Simulation summary

With RPBE, we obtain for nisbite (nickel diantimonide) a density of states within about 0.2 eV of the Fermi level of 0.430 states/eV per atom.
Calculations on ordered Ta$_{0.75}$Nb$_{0.25}$C [Cmmm] (under uniaxial strain of -1% in the [010] direction) with revTPSS yield a density of states within about 0.2 eV of the Fermi level of 0.329 states/eV per atom.
Calculations on Hf$_{4}$N$_{5}$Nb [Immm] with PBE yield a density of states within about 0.2 eV of the Fermi level of 0.348 states/eV per atom.
With SCAN, we obtain for nickel monosilicide [Pmmn] (+2.4% equibiaxial strain in (100), other strain components zero) a density of states within about 0.2 eV of the Fermi level of 0.269 states/eV per atom and a mean Fermi velocity of 5.959 10⁵ m/s.
Calculations on Ge$_{6}$PbSi [Amm2] (under uniaxial strain of +0.8% in the [010] direction) with SCAN (remark: doubtful: the k-mesh, or the interpolation on it, may be too coarse) yield a density of states within about 0.2 eV of the Fermi level of 0.074 states/eV per atom.
With PBEsol, we obtain for CN$_{2}$Nb$_{2}$Zr [I4/mmm] (+1.5% biaxial strain parallel to (110)) a density of states within about 0.2 eV of the Fermi level of 0.414 states/eV per atom, an energy relative to the unstrained cell of 10.27 meV/atom and a mean in-plane stress, positive in tension of 9.652 GPa.
Calculations on Cu3Au-type Ir$_{3}$Ta with SCAN yield a density of states within about 0.2 eV of the Fermi level of 0.303 states/eV per atom and a mean Fermi velocity of 6.867 10⁵ m/s.
Calculations on ScBiTi2O6 [R3] with PBEsol yield a density of states within about 0.2 eV of the Fermi level of 0.533 states/eV per atom.